{"compound": "tetragonal HoSb2O4I", "space_group": "P4/mmm, tetragonal", "method": "MACE-MPA-0 (machine-learned potential)", "c44 [GPa]": 22.86, "Poisson's ratio (Voigt–Reuss–Hill average)": 0.307, "vL (polycrystal) [km/s]": 4.356, "polycrystalline transverse sound velocity [km/s]": 2.300, "elastic Debye temperature θD [K]": 295.5}
{"compound": "rhombohedral manganese germanium nitride", "space_group": "R-3m, rhombohedral", "method": "SevenNet-l3i5 (machine-learned potential)", "remark": "not the ground state", "c44 [GPa]": 68.77, "ω_max(Γ) of the simulation cell [1/cm]": 743.5, "Poisson's ratio (Voigt–Reuss–Hill average)": 0.295, "vL (polycrystal) [km/s]": 5.589, "polycrystalline transverse sound velocity [km/s]": 3.012, "elastic Debye temperature θD [K]": 447.3}
{"compound": "Sc2Ti2ReAl3", "space_group": "I-4m2", "method": "PET-OMat-S (machine-learned potential)", "c44 [GPa]": 83.51, "Poisson's ratio (Voigt–Reuss–Hill average)": 0.310, "vL (polycrystal) [km/s]": 5.706, "polycrystalline transverse sound velocity [km/s]": 2.993, "elastic Debye temperature θD [K]": 386.3}
{"compound": "tetragonal Zr3Fe2Rh", "space_group": "P4/mmm, tetragonal", "method": "SevenNet-l3i5 (machine-learned potential)", "c44 [GPa]": 0.90, "Poisson's ratio (Voigt–Reuss–Hill average)": 0.466}
{"compound": "hexagonal NbCoSi", "space_group": "P-62m, hexagonal", "method": "SevenNet-0 (machine-learned potential)", "remark": "doubtful: it relaxed to a cell whose proportions differ from the given one's by over 8%", "c44 [GPa]": 52.47, "Poisson's ratio (Voigt–Reuss–Hill average)": 0.418, "vL (polycrystal) [km/s]": 5.666, "polycrystalline transverse sound velocity [km/s]": 2.130, "elastic Debye temperature θD [K]": 301.5}
{"compound": "CdZn2Se3", "space_group": "P3m1", "method": "Stillinger-Weber (force field)", "c44 [GPa]": 24.13, "Poisson's ratio (Voigt–Reuss–Hill average)": 0.294, "vL (polycrystal) [km/s]": 4.312, "polycrystalline transverse sound velocity [km/s]": 2.331, "elastic Debye temperature θD [K]": 267.4}
{"compound": "trigonal NbSiC2", "space_group": "P3m1, trigonal", "method": "PET-OMat-S (machine-learned potential)", "c44 [GPa]": 16.08, "Poisson's ratio (Voigt–Reuss–Hill average)": 0.373}
{"compound": "tetragonal Ca2CdH6", "space_group": "I4/mmm, tetragonal", "method": "SevenNet-l3i5 (machine-learned potential)", "remark": "doubtful: it relaxed to a cell whose proportions differ from the given one's by over 8%", "c44 [GPa]": 24.92, "Poisson's ratio (Voigt–Reuss–Hill average)": 0.285, "vL (polycrystal) [km/s]": 4.625, "polycrystalline transverse sound velocity [km/s]": 2.535, "elastic Debye temperature θD [K]": 371.9}
{"compound": "rhombohedral HgGaSbSe", "space_group": "R3m, rhombohedral", "method": "DFT (PBEsol)", "c44 [GPa]": 20.56, "Poisson's ratio (Voigt–Reuss–Hill average)": 0.303, "vL (polycrystal) [km/s]": 3.450, "polycrystalline transverse sound velocity [km/s]": 1.834, "elastic Debye temperature θD [K]": 199.3}
{"compound": "rhombohedral In2Ga2PSb3", "space_group": "R3m, rhombohedral", "method": "PET-OMAD-S (machine-learned potential)", "c44 [GPa]": 19.09, "Poisson's ratio (Voigt–Reuss–Hill average)": 0.304, "Vickers hardness (empirical model) [GPa]": 3.252, "vL (polycrystal) [km/s]": 3.754, "polycrystalline transverse sound velocity [km/s]": 1.990, "elastic Debye temperature θD [K]": 215.0}
{"compound": "trigonal InGeS3", "space_group": "P-31m, trigonal", "method": "PET-OMAD-S+D3(BJ) (machine-learned potential)", "c44 [GPa]": 11.75, "Poisson's ratio (Voigt–Reuss–Hill average)": 0.249}
{"compound": "Ba2Au3Se2Te2", "space_group": "I4/mmm", "method": "PET-OMAD-S (machine-learned potential)", "c44 [GPa]": 4.38, "Poisson's ratio (Voigt–Reuss–Hill average)": 0.348}
{"compound": "tetragonal Zr2V2SiGe", "space_group": "I4mm, tetragonal", "method": "PET-OMat-S (machine-learned potential)", "c44 [GPa]": 93.29, "Poisson's ratio (Voigt–Reuss–Hill average)": 0.287}
{"compound": "tetragonal SmFeGe", "space_group": "P4/nmm, tetragonal", "method": "PET-OMat-S (machine-learned potential)", "c44 [GPa]": 26.91, "Poisson's ratio (Voigt–Reuss–Hill average)": 0.296, "vL (polycrystal) [km/s]": 3.940, "polycrystalline transverse sound velocity [km/s]": 2.120, "elastic Debye temperature θD [K]": 262.6}
{"compound": "MnRuIrGa", "space_group": "R3m", "method": "SevenNet-l3i5 (machine-learned potential)", "c44 [GPa]": 45.79, "Poisson's ratio (Voigt–Reuss–Hill average)": 0.399, "vL (polycrystal) [km/s]": 4.975, "polycrystalline transverse sound velocity [km/s]": 2.043, "elastic Debye temperature θD [K]": 286.5}
{"compound": "Ni7SnAl4", "space_group": "P-3m1", "method": "SevenNet-l3i5 (machine-learned potential)", "c44 [GPa]": 36.81, "Poisson's ratio (Voigt–Reuss–Hill average)": 0.420, "vL (polycrystal) [km/s]": 5.245, "polycrystalline transverse sound velocity [km/s]": 1.943, "elastic Debye temperature θD [K]": 281.9}
{"compound": "rhombohedral KTiTe2", "space_group": "R3m, rhombohedral", "system": "in the KZrTe2 lattice", "method": "DFT (r2SCAN)", "remark": "doubtful: the cells may be in different spin or electronic states, so their differences needn't come from the stated change", "c44 [GPa]": 15.67}
{"compound": "tetragonal NbPt3", "space_group": "I4/mmm, tetragonal", "method": "MACE-MPA-0 (machine-learned potential)", "c44 [GPa]": 148.8, "Poisson's ratio (Voigt–Reuss–Hill average)": 0.316, "vL (polycrystal) [km/s]": 4.932, "polycrystalline transverse sound velocity [km/s]": 2.556, "elastic Debye temperature θD [K]": 337.8}
{"compound": "AlInS2", "space_group": "R-3m", "system": "on the lattice of ScInS2", "method": "DFT (PBEsol)", "c44 [GPa]": 16.44, "Poisson's ratio (Voigt–Reuss–Hill average)": 0.295, "vL (polycrystal) [km/s]": 4.277, "polycrystalline transverse sound velocity [km/s]": 2.307, "elastic Debye temperature θD [K]": 275.3}
{"compound": "tetragonal NiCuAl2", "space_group": "P4/mmm, tetragonal", "method": "PET-OMat-S (machine-learned potential)", "c44 [GPa]": 100.3, "Poisson's ratio (Voigt–Reuss–Hill average)": 0.321, "vL (polycrystal) [km/s]": 6.030, "polycrystalline transverse sound velocity [km/s]": 3.098, "elastic Debye temperature θD [K]": 444.1}
{"compound": "tetragonal ScZrCoZn", "space_group": "P4mm, tetragonal", "method": "MACE-MPA-0 (machine-learned potential)", "c44 [GPa]": 38.14, "Poisson's ratio (Voigt–Reuss–Hill average)": 0.325, "vL (polycrystal) [km/s]": 4.645, "polycrystalline transverse sound velocity [km/s]": 2.366, "elastic Debye temperature θD [K]": 305.8}
{"compound": "tetragonal Sr6CSeCl6", "space_group": "P4/mmm, tetragonal", "system": "in the Sr6CTeCl6 lattice", "method": "DFT (PBEsol)", "c44 [GPa]": 13.65, "Poisson's ratio (Voigt–Reuss–Hill average)": 0.230, "vL (polycrystal) [km/s]": 4.122, "polycrystalline transverse sound velocity [km/s]": 2.442, "elastic Debye temperature θD [K]": 258.2}
{"compound": "tetragonal dihafnium silicide", "space_group": "I4/mcm, tetragonal", "method": "SevenNet-0 (machine-learned potential)", "c44 [GPa]": 60.63, "Poisson's ratio (Voigt–Reuss–Hill average)": 0.338, "vL (polycrystal) [km/s]": 4.377, "polycrystalline transverse sound velocity [km/s]": 2.163, "elastic Debye temperature θD [K]": 272.0}
{"compound": "trigonal Sn4CGe3", "space_group": "P3m1, trigonal", "method": "SevenNet-l3i5 (machine-learned potential)", "c44 [GPa]": 13.71, "Poisson's ratio (Voigt–Reuss–Hill average)": 0.370, "Vickers hardness (empirical model) [GPa]": 2.310, "vL (polycrystal) [km/s]": 3.628, "polycrystalline transverse sound velocity [km/s]": 1.648, "elastic Debye temperature θD [K]": 186.8}
{"compound": "tetragonal TaTcIrGa", "space_group": "P42/mmc, tetragonal", "method": "PET-OMAD-S (machine-learned potential)", "c44 [GPa]": 113.8, "Poisson's ratio (Voigt–Reuss–Hill average)": 0.311, "vL (polycrystal) [km/s]": 5.064, "polycrystalline transverse sound velocity [km/s]": 2.654, "elastic Debye temperature θD [K]": 360.4}
{"compound": "hexagonal YPd2Al3", "space_group": "P6/mmm, hexagonal", "system": "in the UPd2Al3 lattice", "method": "PET-OMat-S (machine-learned potential)", "c44 [GPa]": 59.94, "Poisson's ratio (Voigt–Reuss–Hill average)": 0.277, "vL (polycrystal) [km/s]": 5.677, "polycrystalline transverse sound velocity [km/s]": 3.155, "elastic Debye temperature θD [K]": 401.6}
{"compound": "tetragonal Fe4Ni5", "space_group": "I4/mmm, tetragonal", "method": "MEAM (force field)", "remark": "doubtful: the cell is unstable against strain in DFT", "c44 [GPa]": 96.42, "Poisson's ratio (Voigt–Reuss–Hill average)": 0.315, "vL (polycrystal) [km/s]": 5.752, "polycrystalline transverse sound velocity [km/s]": 2.987, "elastic Debye temperature θD [K]": 441.8}
{"compound": "hexagonal Ta3RhFe2Al3", "space_group": "P-62m, hexagonal", "method": "DFT (PBEsol)", "c44 [GPa]": 114.1, "Poisson's ratio (Voigt–Reuss–Hill average)": 0.333, "vL (polycrystal) [km/s]": 5.370, "polycrystalline transverse sound velocity [km/s]": 2.687, "elastic Debye temperature θD [K]": 369.0}
{"compound": "tetragonal CuTlS2", "space_group": "P-4m2, tetragonal", "method": "MACE-MPA-0 (machine-learned potential)", "c44 [GPa]": 17.71, "Poisson's ratio (Voigt–Reuss–Hill average)": 0.349, "vL (polycrystal) [km/s]": 3.535, "polycrystalline transverse sound velocity [km/s]": 1.701, "elastic Debye temperature θD [K]": 200.4}
{"compound": "Sr2InBi5", "space_group": "I4/mmm", "method": "PET-OMat-S (machine-learned potential)", "c44 [GPa]": 15.64, "Poisson's ratio (Voigt–Reuss–Hill average)": 0.374, "vL (polycrystal) [km/s]": 2.492, "polycrystalline transverse sound velocity [km/s]": 1.119, "elastic Debye temperature θD [K]": 118.0}
{"compound": "cubic ScPdLiAl", "space_group": "F-43m, cubic", "system": "in the ScNiLiAl lattice", "method": "DFT (PBEsol)", "c44 [GPa]": 81.37, "Poisson's ratio (Voigt–Reuss–Hill average)": 0.308, "vL (polycrystal) [km/s]": 6.446, "polycrystalline transverse sound velocity [km/s]": 3.393, "elastic Debye temperature θD [K]": 465.3}
{"compound": "Re3Si2Te6", "space_group": "P-31c", "method": "PET-OMat-S (machine-learned potential)", "c44 [GPa]": 50.90, "Poisson's ratio (Voigt–Reuss–Hill average)": 0.330, "vL (polycrystal) [km/s]": 3.711, "polycrystalline transverse sound velocity [km/s]": 1.870, "elastic Debye temperature θD [K]": 217.4}